{"formula": "gas-phase dissociative electron attachment e⁻ + 2-C4F6 → CF3CC + CF3⁻", "case": "parent molecule: hexafluoro-2-butyne", "xc": "r2SCAN-D4//ωB97X-D3(BJ)", "remark": "not checked against measurements", "thermochemical threshold energy at 0 K [eV]": 3.57}
{"formula": "gas-phase EI fragmentation SnF2I + e⁻ → [SnF2]⁺ + I + 2e⁻", "xc": "r2SCAN-D4//ωB97X-D3(BJ)", "remark": "not checked against measurements", "thermochemical threshold energy at 0 K [eV]": 11.63}